Simulation summary

Crystal; Symmetry; System; Functional; Surface formation energy [J/m2]
(01-12)-oriented Ga3AlO6 surface; No. 148; 2 O termination above 2 Ga; r2SCAN; 1.8
(101)-oriented K2NaGaP2 surface; No. 72; P termination above K2NaGa; r2SCAN+rVV10; 0.5
(10-1)-oriented double perovskite Y2NiMnO6 surface; -; O termination above O and O; r2SCAN+U; 1.7
(101)-oriented BaFe2As2 surface; No. 139; As termination above Fe; r2SCAN; 0.9
(110)-oriented ZnMnSiO4 surface; No. 63; half a layer of Mn termination above 3 O; r2SCAN+U; 1.0
(110)-oriented Ba2SrBN3 surface; No. 123; Ba2SrBN3 termination above Ba2SrBN3; r2SCAN; 0.4
(100)-oriented zircon ThGeO4 surface; -; O termination above ThGeO2; r2SCAN; 0.9
(100)-oriented tetragonal Sr2FeReO6 surface; -; half a layer of O termination above half a layer of O and Sr2FeReO2; r2SCAN; 1.1
TaRhGe; Pnma; (210) surface, ending in Ge over Ta; r2SCAN; 2.0
(100)-oriented YCrWO6 surface; No. 33; half a layer of O termination above half a layer of O, WO, Cr, O, Y, 2 O, 2 O, Y, O, Cr, WO, 2 O, 2 O and WO; r2SCAN+U; 1.4
(01-12)-oriented Mg2Ni3Rh surface; No. 166; half a layer of Ni termination above Mg; r2SCAN; 1.8
Pt8Al21; I41/a; (101) surface, ending in Al over PtAl3, Pt, Al, PtAl and 4 Al; r2SCAN; 1.5